| compound | case | functional | remark | log10 of the binding constant at 25 °C |
|---|---|---|---|---|
| [Co(H2O)6]³⁺(aq) + NO3⁻(aq) ⇌ [Co(NO3)(H2O)5]²⁺(aq) + H2O | ligand, in any protonation state: nitrate | ωB97M-V/SMD//B3LYP-D4 with 12 explicit outer waters plus a DLPNO-CCSD(T) correction found without them | the same calculation in ωB97M-V/SMD missed its lab check; the method's mean absolute error on like measurements is 2.3 log units | 3.5 |